With r2SCAN+rVV10, we obtain for Mn_5 on fully CH₃-terminated Si(111) (one CH₃ on each top Si atom) (lowest-energy non-flat-lying structure) (remark: may include a change of the surface itself; its magnetic state differs between methods) a smallest Mn-Mn separation within the cluster of 2.57 Å, a minimum distance to surface H atoms of 2.26 Å, a Σq_Bader over the cluster atoms of 0.06 e, a μ_spin(cluster), Hirshfeld of 22.9 μ_B and a binding energy of the cluster to the surface, relative to the free cluster in the same frozen geometry (positive if bound) of 0.55 eV.
With r2SCAN+rVV10, we obtain for Mn_2/O-TiN(111) (full O layer on the next N sites) (lowest-energy non-flat-lying structure) (remark: an idealized termination) a smallest Mn-Mn separation within the cluster of 2.60 Å, a minimum distance to surface O atoms of 2.05 Å, a Σq_Bader over the cluster atoms of 1.33 e, a μ_spin(cluster), Hirshfeld of 0.2 μ_B and a binding energy of the cluster to the surface, relative to the free cluster in the same frozen geometry (positive if bound) of 3.37 eV.